{"compound": "cubic NaCaP", "space_group": "F-43m, cubic", "system": "(110) slab, 9.5-Å-thick slab", "method": "HSE06 hybrid DFT", "avg. NN distance rNN [Å]": 2.850, "slab thickness between the outermost nuclei [Å]": 7.497, "minimum interatomic distance [Å]": 2.796}